With HISS, we obtain for a (100)-oriented tetragonal Al₂Ta₂Hf surface (No. 127) (10.7 Å film) a calculated bandgap of 0.00 eV.
Calculations on a (100)-oriented tetragonal PdRh₂La₂ surface (No. 127) (3.7 Å film) with HISS yield a density of states within about 0.2 eV of the Fermi energy of 0.474 states/eV per atom.
Calculations on Na_Ga in cubic gallium arsenide (1 in 16) with DFT-PBEsol (remark: doubtful: the moment doesn't fit the electron count, so bands are partly filled on this k-mesh) yield a net magnetic moment of the simulation cell (spin only) of 0.889 Bohr magnetons and a maximum local spin moment of 0.062 Bohr magnetons.
Calculations on V_Mn× in trigonal MnNaCs₂H₆ (No. 164) (60-atom cell, from the pure elements) with DFT-r2SCAN yield a formation energy E_f of 1.75 eV.